## BuNH2 adsorbed on α-cristobalite SiO2(101) with 2.4 OSiMe3 and 2.4 OH per nm², coverage 0.61 per nm², intact
r2SCAN+rVV10 results
remark: one of several forms of this termination
shortest hydrogen bond (O-H···N, from the surface's H to the acceptor): 1.56 Å

## vanadium mononitride [#187], hydrogen trapped by the vanadium vacancy, H next to 1 N
r2SCAN+rVV10 on rescaled r2SCAN geometries results
remark: not checked against measurements
binding energy of interstitial H to the vacancy (positive if they attract, without zero-point energy): 0.53 eV
binding energy of interstitial H to the vacancy (positive if they attract, with zero-point energy from r2SCAN): 0.55 eV

## tungsten disilicide [#139], nickel hopping between interstitial positions
r2SCAN meta-GGA results
Bader charge of Ni (in the lowest state): -2.36 e
magnetic moment of Ni (in the lowest state): 0.0 μB
relaxation volume (in the lowest state): 15.5 Å³
shortest Ni-Si distance (in the lowest state): 2.05 Å
shortest Ni-W distance (in the lowest state): 2.59 Å

## interstitial O in amorphous In-Ga oxide (In:Ga = 1:5), charge -2, as an oxide ion, with O bonded to Ga at 1.86 Å, Ga at 1.92 Å, Ga at 2.02 Å
r2SCAN meta-GGA results
remark: a learned potential made the glass
highest harmonic wavenumber of the defect's atoms, with the host held: 606 cm-1
Bader charge of that O: -1.32 e